DFT results

With transition-state theory on RPBE//r²SCAN+rVV10, we obtain for the reaction H* + H* → H2(g) (recombinative desorption; both atoms leave one Si atom) with both atoms from the first of two neighbouring top atoms that aren't dimerised (SiH-H and SiH-H) on H-covered Si(001)-2×1, strained by −3.0% in its plane (2.22 nm² cell) (remark: r2SCAN+rVV10 missed its lab check on barriers) a log10(k/s⁻¹) at 400 °C of 1.7, a log10(k/s⁻¹) at 600 °C of 4.8, a log10(k/s⁻¹) at 800 °C of 6.7 and a log10(k/s⁻¹) at 1000 °C of 8.0. With DD-PBE0 on HSE06 geometries, we obtain for the (O_{i}–Ga_{Zn}) defect complex in monoclinic indium gallium zinc oxide (P2/m) (Ga and Zn ordered in rows, charge 0, spin 1/2, about C1 symmetry, nucleus: O with 2 Ga at 1.81 to 1.91 Å and 1 Zn at 2.13 Å, 2.09 Å from the atom with the most spin) (remark: this charge is never the stable one) a ¹⁷O Fermi contact term of -87.7 MHz, an axial component of the ¹⁷O hyperfine tensor, (A∥ − A_iso)/2 of -64.7 MHz, an electric quadrupole interaction constant eQV_zz/h of O-17 of -4.93 MHz and a spin density integrated over the atom's Voronoi cell of 0.388 electrons. With transition-state theory on r²SCAN+rVV10, we obtain for the reaction Mo(MeCp)(CO)2(NO) → Mo(MeCp)(CO)(NO)* + CO (Mo(MeCp)(CO)2(NO) = dicarbonyl(methylcyclopentadienyl)(nitrosyl)molybdenum) on SiOCH model surface of methylated a-SiO2 (2.8 Si-CH3/nm², 1.4 OH/nm²) (lateral cell area 1.45 nm², under 10 Pa of gas) (remark: this method missed its lab check on sticking probabilities; from a constrained structure, not a true saddle; one patch of a glass that a learned potential made; the slab may have a lower form; with estimated vibrations) a log10 of the net turnover frequency in s⁻¹ at 150 °C, neglecting competing reactions of -14.1, a log10 of the net turnover frequency in s⁻¹ at 250 °C, neglecting competing reactions of -11.7, a log10 of the net turnover frequency in s⁻¹ at 350 °C, neglecting competing reactions of -10.2 and a log10 of the net turnover frequency in s⁻¹ at 450 °C, neglecting competing reactions of -9.0. With LAK on r²SCAN geometries, we obtain for an O atom (bonded to 2 In and 1 Zn; to 3 In and 1 Zn without the defect; 2.62 Å from the defect) at an O vacancy (charge 0; the missing O was bonded to 4 In; nearest metals In at 2.1 Å, In at 2.2 Å, In at 2.6 Å, In at 2.7 Å and Zn at 3.3 Å) in amorphous In-Zn mixed oxide with a molar In-to-Zn ratio of 5:1 (remark: such values missed their lab check; a learned potential made the glass; the structure isn't a minimum in HSE06) a nuclear quadrupole coupling constant C_Q of ¹⁷O of 3.36 MHz. With r²SCAN + T-matrix and Boltzmann transport, we obtain for the As_{Al} defect in corundum (aluminum(III) oxide) (1 × 10²⁰ neutral defects per cubic centimeter) (remark: this method missed its lab check) an average phonon-defect scattering rate at 2 THz due to the mass difference only of 0.26 ns⁻¹, an average phonon-defect scattering rate at 3 THz due to the mass difference only of 1.8 ns⁻¹, an average phonon-defect scattering rate at 4 THz due to the mass difference only of 9.2 ns⁻¹, an average phonon-defect scattering rate at 6 THz due to the mass difference only of 160 ns⁻¹, an average phonon-defect scattering rate at 8 THz due to the mass difference only of 88 ns⁻¹ and an average phonon-defect scattering rate at 12 THz due to the mass difference only of 40 ns⁻¹. With DFT-r2SCAN, we obtain for Ru substituting for Ir at the Σ3 (111)[1-10] symmetric tilt grain boundary in CsCl-type IrAl (most stable site, one solute atom per 0.62 nm²) a distance between the ruthenium solute and its closest aluminum neighbor of 2.52 Å, a distance between the ruthenium solute and its closest iridium neighbor of 2.98 Å, a q_Bader of the Ru solute of -1.59 e and an atomic volume of the Ru solute (Voronoi) of 13.6 Å^3. With r²SCAN-D4//ωB97X-D3(BJ), we obtain for the reaction Ru(OAc)(g) → Ru(g) + OAc(g) (remark: not checked against measurements; an atom's spin-orbit lowering may be too small) a dissociation energy at 0 K of 3.33 eV. With PBE0-D3(BJ)//ωB97X-D3(BJ), we obtain for the dissociation of gaseous MnCl(CO) into MnCl and CO (remark: not checked against measurements) a dissociation energy at 0 K of 0.74 eV. Calculations on vacancy-mediated Sn diffusion in tetragonal TiAlN2 (I4_1/amd) (ordered alloy, substitutional on the N site, paired with a N vacancy) with PBEsol on r²SCAN geometries (remark: the same calculation in r2SCAN missed its lab check) yield an activation energy of diffusion at a fixed vacancy concentration of 2.18 eV. With rev-vdW-DF2, we obtain for CCHC(C)CHC* → CCHCCHC* + C* on Ru(10-11) (remark: this method missed its lab check) an E_TS − E_IS, with the adsorbed reactant as initial state of 1.67 eV. With transition-state theory on rev-vdW-DF2//r²SCAN+rVV10, we obtain for diethyl disulfide adsorbed on a-Si3N4 with 4.3 NH2/nm² and 4.3 NH/nm² (lateral cell area: 1.16 nm²) (remark: not checked against measurements; one patch of a glass that a learned potential made; the slab has a lower form) an Arrhenius activation energy for molecular desorption (250 °C) of 0.55 eV, a log10 k_des (k_des in s⁻¹) for desorption of the intact molecule at 150 °C of 10.4, a log10 k_des (k_des in s⁻¹) for desorption of the intact molecule at 250 °C of 11.7, a log10 k_des (k_des in s⁻¹) for desorption of the intact molecule at 350 °C of 12.5 and a log10 k_des (k_des in s⁻¹) for desorption of the intact molecule at 450 °C of 13.1. Calculations on Ni(PF3)2* dissociation into Ni(PF3)* and PF3* on the Al/Ni-terminated NiAl(110) surface with harmonic transition-state theory on optB88-vdW//rev-vdW-DF2 (remark: the same calculation in rev-vdW-DF2 missed its lab check on barriers) yield a log10 of the forward rate coefficient in s⁻¹ at 200 °C of 6.8, a log10 of the forward rate coefficient in s⁻¹ at 300 °C of 7.8, a log10 of the forward rate coefficient in s⁻¹ at 400 °C of 8.5 and a log10 of the backward rate constant in site⁻¹ s⁻¹ at 300 °C and unit coverages of 10.7. Calculations on the elementary step Mo(CH3)Cl4* + H* → MoCl4* + CH4* on Mo(110) with harmonic transition-state theory on optB88-vdW//rev-vdW-DF2 (remark: the same calculation in rev-vdW-DF2 missed its lab check on barriers; the path may rise further; only an estimate, as no saddle converged; a reactant or product has no intact minimum; further bonds break past the saddle) yield a log10 of the backward rate constant in site⁻¹ s⁻¹ at 300 °C and unit coverages of 2.4. Calculations on dissociative electron ionisation of an isolated RhOBr2 molecule into RhOBr⁺, atomic bromine and 2 outgoing electrons with PBE0-D3(BJ)//ωB97X-D3(BJ) (remark: not checked against measurements; a ground state's spin is unsure) yield a thermodynamic threshold (T = 0 K) of 12.10 eV. Calculations on the surface reaction W(CH3)3_ads → W(CH3)2_ads + CH3_ads over W(110) with rev-vdW-DF2 (remark: this method missed its lab check) yield an E_TS − E_IS, with the adsorbed reactant as initial state of 0.19 eV. Calculations on the reaction O-H* + MoOCl4 → O-MoCl4(OH)* on non-crystalline Ta2O5 with 4.7 surface OH groups per square nanometer (lateral cell area: 1.27 nm²) with optB88-vdW//r²SCAN+rVV10 (remark: r2SCAN+rVV10 missed its lab check on barriers; includes a surface proton's move; one patch of a glass that a learned potential made; the slab has a lower form) yield an E_TS − E_IS, with the adsorbed state as initial state (IS) of 0.80 eV. With ωB97M-V//ωB97X-D3(BJ), we obtain for the gas-phase electron-impact dissociative ionization C4H2 + e⁻ → H⁺ + CHCCC + 2e⁻ (parent molecule: butadiyne) a thermodynamic threshold (T = 0 K) of 18.97 eV. Calculations on interstitial F in zinc-blende SiGe (F-43m) (an ordered alloy, in the lowest form on its migration path) with DFT-r2SCAN (remark: not checked against measurements) yield a minimum principal component of the elastic dipole tensor, charge state -1, Fermi level at the valence band maximum (positive for expansion) of 1.6 eV, a middle principal elastic dipole moment at charge -1, Fermi level at VBM (sign convention: positive expands the crystal) of 4.3 eV and a largest elastic dipole eigenvalue at charge -1, Fermi energy at the valence-band maximum (positive if the lattice expands) of 4.3 eV. Calculations on one H2 molecule in amorphous-phase Ga2O3 with rev-vdW-DF2 on r²SCAN+rVV10 geometries (remark: not checked against measurements; a learned potential made the glass; for the intact gas, which may also react with the glass) yield a gas permeation barrier, taken as the maximum insertion energy along the easiest path through the glass with respect to the free gas (median of 5 supercells) of 1.83 eV. Calculations on the gas-phase reaction [MoBr4]2 → 2 MoBr4 with a collision-limit estimate on ωB97M(2)//PBE0-D3(BJ) (remark: not checked against measurements; a ground state's spin is unsure) yield a log10 of the upper limit to the high-pressure-limit rate constant (s⁻¹) at 200 °C of 12.0. Calculations on a regular Si-O bond near the interface of HfO2/SiO2 on Si0.75Ge0.25(001) strained to Si (0.5 Å into the amorphous SiO2 from interface 1, the upper (001) face of Si0.75Ge0.25 against SiO2, total charge 0, reaction: Si-O + H2O → Si-OH + H-O) with r²SCAN+rVV10 + transition-state theory with a kT/h prefactor (remark: one path at one site in one model; the end differs between HSE06 and r2SCAN; not checked against measurements) yield a log10(k_reverse [s⁻¹]) at 125 °C, incl. ZPE of 5.9 and a log10(k_reverse [s⁻¹]) at 400 °C, incl. ZPE of 9.0. With r²SCAN on HSE06 geometries, we obtain for the Co_{i} defect in baddeleyite-type hafnium(IV) oxide (charge +3, spin 1, about Ci symmetry, nucleus: Co with 4 O at 1.82 to 1.84 Å and 2 Hf at 2.59 Å, part of the defect and with the most spin) a spin density integrated over the atom's Voronoi cell of 1.761 electrons. Calculations on CsCl-type LuAu (geometry optimized at the r²SCAN level) with r²SCAN + SOC yield a ρλ at constant λ of 11.3 ×10⁻¹⁶ Ω m². Calculations on an O atom (bonded to 1 In and 2 Ga; 3.03 Å from the defect) at an O vacancy holding one H (charge +1; as H on metal; the missing O was bonded to 3 In and 1 Ga; nearest metals Ga at 2.1 Å, In at 2.2 Å, In at 2.3 Å, In at 2.6 Å and Zn at 3.6 Å) in amorphous In-Ga-Zn-O (In:Ga:Zn = 3:2:1) with DFT-r2SCAN (remark: not checked against measurements; a learned potential made the glass; without the cell's charged background, about 0.2 eV higher per unit of positive charge; with the core hole its sign may differ) yield an O 1s binding energy shift without final-state effects, relative to the O average in the defect-free film of 0.30 eV and an initial-state O 1s core-level binding energy shift relative to the same atom in the defect-free structure of -0.09 eV.